Calculated properties

Within DFT-PBEsol, TiAuAl in F-43m (remark: doubtful) is found to have a hole mass (harmonic mean over directions) of 1.839 m_e. Within HSE06+D3, a freestanding sheet of MgVI<sub>4</sub> in P2/m, no. 10 (number of layers: 2) is found to have a hole mass (harmonic mean over directions) of 2.630 m_e and a largest spin moment on one atom of 2.682 μB. Al<sub>2</sub>Te<sub>2</sub>ClI in P1, no. 1 was studied in rev-vdW-DF2, where its hole mass (harmonic mean over directions) equals 0.582 m_e. Within mBEEF, Ag2SiSTe2 in Cmc21 is found to have a hole mass (harmonic mean over directions) of 0.759 m_e. A freestanding sheet of germanium(II) iodide (GeI<sub>2</sub>) in P6<sub>3</sub>mc, no. 186 (number of layers: 2) was studied in MS0, where its hole mass (harmonic mean over directions) equals 1.070 m_e. Within r2SCAN+D3(BJ), Ga<sub>2</sub>SeS in Pm, no. 6 is found to have a hole mass (harmonic mean over directions) of 0.405 m_e. Within rVV10, In<sub>4</sub>S<sub>3</sub>Se<sub>3</sub> in Pm, no. 6 (remark: doubtful) is found to have a hole mass (harmonic mean over directions) of 0.739 m_e. K4InBr5 in I4/m was studied in MS-B86bl, where its hole mass (harmonic mean over directions) equals 0.822 m_e. InAl<sub>3</sub>P<sub>3</sub>Sb in Pm, no. 6 was studied in DFT-r2SCAN, where its hole mass (harmonic mean over directions) equals 0.260 m_e, its shear modulus (Hill average) equals 40.63 GPa, its Young's modulus (Hill average) equals 102.9 GPa, its Poisson's ratio (Hill average) equals 0.266, its Vickers hardness (empirical estimate) equals 6.136 GPa and its longitudinal speed of sound in a polycrystal equals 5.964 km/s. Within DFT-PBEsol, Rb2InBiBrCl5 in P1 is found to have a hole mass (harmonic mean over directions) of 0.281 m_e and an energy of mixing from Rb2InBiCl6 and Rb2InBiBr6 in the R3 structure of -0.286 meV/atom. A sheet of VTe2H in R3m (1 layer) was studied in r2SCAN+D3(BJ), where its hole mass (harmonic mean over directions) equals 0.360 m_e. Within DFT-r2SCAN, MgSnBr<sub>6</sub> in R-3, no. 148 is found to have a hole mass (harmonic mean over directions) of 0.702 m_e.